With r2SCAN with semicore states, we obtain for a Ga atom (bonded to 4 O at 1.82 to 1.88 Å) (the 2nd highest in coupling of 3 such) in low-density a-InGaZnO4 model with ρ = 4.75 g·cm⁻³ (defect-free, quenched sample 2) (remark: such values missed their lab check; a learned potential made the glass) a gallium-71 quadrupolar coupling C_Q of 13.4 MHz.